DFT results

compound; symmetry; theory; result
orthorhombic MgIrSb; Pnma; r2SCAN meta-GGA; "field gradient Vzz (Mg) 1.11 ×10²¹ V/m²; field gradient's asymmetry (Mg) 0.23; quadrupole coupling size (Mg) 5.33 MHz; highest NQR line (Mg) 1.58 MHz; field gradient Vzz (Sb) 12.9 ×10²¹ V/m²; field gradient's asymmetry (Sb) 0.62"
ZrV4B2; Cmmm; r2SCAN meta-GGA; formation energy -0.48 eV per atom
LaRhBi; Pnma; r2SCAN meta-GGA; "field gradient Vzz (La) 2.29 ×10²¹ V/m²; field gradient's asymmetry (La) 0.52; quadrupole coupling size (La) 11.4 MHz; highest NQR line (La) 2.37 MHz; field gradient Vzz (Rh) 5.05 ×10²¹ V/m²; field gradient's asymmetry (Rh) 0.58"
tetragonal Er3Al2; P4_2/mnm; r2SCAN meta-GGA; resistivity times mean free path along worst axis 58.1 ×10⁻¹⁶ Ω m²